Calculations on MgPt₂ (space group Cmcm) with DFT (r2SCAN) yield a number of 5d electrons per platinum atom in filled states of 9.2 and a centroid of the occupied Pt 5d PDOS (EF = 0) of -3.20 eV.